Simulation summary

compound  space group  theory  remark  net moment [μB/atom]
Zr5Hg4C2N2  P-3m1, No. 164  r2SCAN  -  0.00
HgAl2S4  I-42m  r²SCAN+rVV10  -  0.00
ScVO4  C2/m, No. 12  r2SCAN  -  0.00
MnPd15AsS15  P1  r2SCAN  the magnetic order is undecided  0.13